DFT results

When layered hexagonal AlN co-doped with 16.7 cat% Ca and 16.7 cat% Zr, held flat (ε_xx = ε_yy = 0% referred to the wurtzite phase's (0001) plane, one SQS realization, Al32Ca8Zr8N48) is calculated with r2SCAN+rVV10, the volume per cation site is 22.12 Å³, the c/a ratio is 1.414 and the in-plane film stress, averaged over the two in-plane directions (tensile > 0) is -21.7 GPa.
We ran r2SCAN+rVV10 on polar orthorhombic (Pca21) ZrO2 with Ti on 12.5% of the cation sites ((111) film at +2% biaxial strain, one quasi-random Zr28Ti4O64 cell, uniform polarization reversal with oxygen crossing the cation planes, through Pbcm) (remark: the polar phase is strongly distorted) and found that its V‡ per cation site is 33.51 Å³ and its calculated E_gap (at the transition state) is 3.32 eV.